First-principles data

We ran HSE06 on Pb7SnTe8 (Fm-3m, No. 225) and found that its formation energy is -0.45 eV/atom. When ZnTi2Te4 (C2/m) is calculated with HSE06, the formation energy is -0.65 eV/atom. We ran r2SCAN+rVV10 on Nb3Co2Al3 (P-62m, No. 189) and found that its formation energy is -0.27 eV/atom. We ran SevenNet-l3i5 (machine-learned potential) on AgCu2AsSe4 (I-42m, No. 121) and found that its formation energy is -0.13 eV/atom. When Au2CuAlTe4 (Aem2) is calculated with r²SCAN, the formation energy is -0.20 eV/atom. We ran optB88-vdW on PtGe2SSe2 (P3m1, No. 156) and found that its formation energy is -0.18 eV/atom. We ran HSE06 on Sr2Zr3O8 (C2/m, No. 12) and found that its formation energy is -3.42 eV/atom. When LaCoZn6 (P4/mmm, No. 123) is calculated with PBEsol (remark: not the ground state), the formation energy is -0.10 eV/atom. When InAl4N2P3 (R3m) is calculated with SevenNet-0 (machine-learned potential), the formation energy is -0.51 eV/atom. When PbCu3InS4 (Ama2, No. 40) is calculated with vdW-DF2 (remark: doubtful: it includes the strain energy of another functional's geometry), the formation energy is -0.37 eV/atom. When Tl4MoS4 (P-43m, No. 215) is calculated with MACE-MPA-0 (machine-learned potential), the formation energy is -0.35 eV/atom. When CrRuFe2P4 (Pm) is calculated with MACE-MPA-0 (machine-learned potential), the formation energy is -0.54 eV/atom. When VC (Fm-3m) is measured, the formation enthalpy is -100.9 kJ/mol (298 K). We ran WC on VC (P63/mmc) (started as NiAs type) (remark: doubtful: it includes the strain energy of another functional's geometry) and found that its formation energy is -0.24 eV/atom. When BaBiCuTe2Se (Cmc21, No. 36) is calculated with r²SCAN, the formation energy is -0.88 eV/atom. When ordered Ba1.5Sr0.5PbO4 (Amm2, No. 38) is calculated with HSE06, the formation energy is -2.04 eV/atom. When K4Pb4As2SbP (Cm) is calculated with r²SCAN, the formation energy is -0.44 eV/atom.